In5GaSe3S3 (P3m1), +2.25% biaxial strain in the (0001) plane; DFT (LDA); E_strain 7.422 meV per atom; direction-averaged in-plane stress σ_ip (positive for tension) 1.966 GPa